crystal	space group	theory	result	expt.
MgKCl3	Pnma, #62	r²SCAN+rVV10	density 2.39 g/cm³; energy above competing phases 10 meV/atom; cohesive energy 3.62 eV/atom	density = 2.34 g/cm³ (orthorhombic perovskite, single crystal, direct density measurement)
V3O5	Cmcm, #63	r2SCAN	density 4.39 g/cm³; energy above competing phases 21 meV/atom; cohesive energy 6.18 eV/atom; states at Fermi level 0.24 per eV per atom	V3O5 (P2/c): density = 4.73 g/cm³
W2BaNaO6	P4/mmm, #123	r2SCAN	density 8.31 g/cm³; energy above competing phases 107 meV/atom; cohesive energy 6.05 eV/atom; states at Fermi level 0.23 per eV per atom	-
ZrGe2	Cmcm, #63	PBE	density 7.09 g/cm³; energy above competing phases -65 meV/atom; cohesive energy 5.16 eV/atom; states at Fermi level 0.27 per eV per atom	-
In3KS4	I422, #97	r2SCAN	density 4.16 g/cm³; energy above competing phases 83 meV/atom; cohesive energy 3.34 eV/atom	-
PdAg2O2	Immm, #71	r2SCAN	density 8.63 g/cm³; energy above competing phases 33 meV/atom; cohesive energy 3.42 eV/atom	-
TiCs2I4Cl2	I4/mmm, #139	r²SCAN+rVV10	density 4.32 g/cm³; energy above competing phases 17 meV/atom; cohesive energy 3.27 eV/atom	-
CrTl2Cl4	Cmce, #64	r²SCAN+rVV10	density 5.26 g/cm³; energy above competing phases 3 meV/atom; cohesive energy 3.29 eV/atom	-
Ba2AgP2O8	C2/m, #12	r2SCAN	density 4.38 g/cm³; energy above competing phases -6 meV/atom; cohesive energy 5.39 eV/atom	-
Ni22ZnB6	Fm-3m	PBEsol	density 8.58 g/cm³; states at Fermi level 0.81 per eV per atom	-
Cr3LiO8	Pnnm, #58	r²SCAN+U+rVV10	density 3.56 g/cm³; energy above competing phases 0 meV/atom	-
TiNaBr4	P2_1/c, #14	r²SCAN+rVV10	density 3.94 g/cm³; energy above competing phases 51 meV/atom; cohesive energy 3.50 eV/atom	-